First-principles data

Q: What does DFT-r2SCAN give for amorphous Sb46Ge10Se44 (remark: a learned potential made the glass)?
A: The total dielectric constant (electronic + ionic) is 25.3.

Q: What does DFT-r2SCAN give for non-crystalline Hf34.5Lu4.7O30.4N30.4 (remark: a learned potential made the glass)?
A: The total dielectric constant (electronic + ionic) is 24.7.

Task: estimate the DFT-r2SCAN result for non-crystalline titanium niobium silicon oxide (Ti0.74Nb0.2Si0.06O2.1) (remark: a learned potential made the glass).
Answer: total dielectric constant (electronic + ionic) 25.6

Q: What does DFT-r2SCAN give for non-crystalline (B0.5Al0.29Y0.21)2O3 (remark: a learned potential made the glass)?
A: The total dielectric constant (electronic + ionic) is 8.59.

Task: estimate the DFT-r2SCAN result for amorphous Si61B39 oxide (remark: a learned potential made the glass).
Answer: total dielectric constant (electronic + ionic) 3.75

Q: What does DFT-r2SCAN give for non-crystalline Ta-Ba-O (cation ratio Ta:Ba = 86:14) (remark: a learned potential made the glass)?
A: The total dielectric constant (electronic + ionic) is 19.3.

Task: estimate the DFT-r2SCAN result for amorphous Si93B7 oxynitride with 54% N (remark: a learned potential made the glass).
Answer: total dielectric constant (electronic + ionic) 6.05

Task: estimate the DFT-r2SCAN result for non-crystalline zirconium lanthanum hafnium oxide (Zr0.5La0.27Hf0.23O1.865) (remark: a learned potential made the glass).
Answer: total dielectric constant (electronic + ionic) 22.3

Task: estimate the DFT-r2SCAN result for non-crystalline zinc germanium tungsten indium oxide (Zn0.41Ge0.3W0.2In0.09O1.745) (remark: a learned potential made the glass).
Answer: total dielectric constant (electronic + ionic) 11.4

Task: estimate the DFT-r2SCAN result for non-crystalline indium zinc tin tungsten oxide (In0.31Zn0.26Sn0.23W0.2O1.785) (remark: a learned potential made the glass).
Answer: total dielectric constant (electronic + ionic) 15.1

Q: What does DFT-r2SCAN give for non-crystalline aluminum germanium yttrium oxide (Al0.64Ge0.27Y0.09O1.635) (remark: a learned potential made the glass)?
A: The total dielectric constant (electronic + ionic) is 9.49.

Task: estimate the DFT-r2SCAN result for non-crystalline Si-C-O-H (40 at.% C, 9 at.% O and 8 at.% H, balance Si, density 2.493 g/cm³) (remark: a learned potential made the glass).
Answer: total dielectric constant (electronic + ionic) 9.95

Task: estimate the DFT-r2SCAN result for non-crystalline hafnium aluminum lutetium oxide (Hf0.53Al0.25Lu0.22O1.765) (remark: a learned potential made the glass).
Answer: total dielectric constant (electronic + ionic) 16.2

Q: What does DFT-r2SCAN give for amorphous In11Se89 (remark: a learned potential made the glass)?
A: The total dielectric constant (electronic + ionic) is 11.3.

Task: estimate the DFT-r2SCAN result for non-crystalline lutetium hafnium tantalum oxide (Lu0.4Hf0.38Ta0.22O1.91) (remark: a learned potential made the glass).
Answer: total dielectric constant (electronic + ionic) 16.6

Task: estimate the DFT-r2SCAN result for non-crystalline As-Se-Ga (33 at.% Se and 17 at.% Ga, balance As) (remark: a learned potential made the glass).
Answer: total dielectric constant (electronic + ionic) 14.4

Q: What does DFT-r2SCAN give for non-crystalline H-C-Si-O (30 at.% C, 14 at.% Si and 6 at.% O, balance H, density 2.098 g/cm³) (remark: a learned potential made the glass)?
A: The total dielectric constant (electronic + ionic) is 5.24.

Task: estimate the DFT-r2SCAN result for amorphous Ge26Se52Te22 (remark: a learned potential made the glass).
Answer: total dielectric constant (electronic + ionic) 10.0

Q: What does DFT-r2SCAN give for non-crystalline zinc silicon tungsten oxide (Zn0.55Si0.25W0.2O1.65) (remark: a learned potential made the glass)?
A: The total dielectric constant (electronic + ionic) is 8.99.

Task: estimate the DFT-r2SCAN result for amorphous Si69Al24Ca7 oxynitride with 50% N (remark: a learned potential made the glass).
Answer: total dielectric constant (electronic + ionic) 7.93

Q: What does DFT-r2SCAN give for amorphous Si54Y40B6 oxide (remark: a learned potential made the glass)?
A: The total dielectric constant (electronic + ionic) is 9.66.

Q: What does DFT-r2SCAN give for non-crystalline silicon calcium phosphorus oxide (Si0.64Ca0.28P0.08O1.76) (remark: a learned potential made the glass)?
A: The total dielectric constant (electronic + ionic) is 6.43.